Calculated properties

Formula  Space group  Case  Functional  Result
trigonal ordered Sc0.5In0.5N  P3m1  at the lattice parameters of ScGaN2  PBEsol  low-frequency dielectric constant 11
monoclinic ordered Zr0.25Ti0.75Si0.5Ge0.5  Pm  (010) biaxial strain, ε = +0.8%  PBE  volume 16 Å^3/atom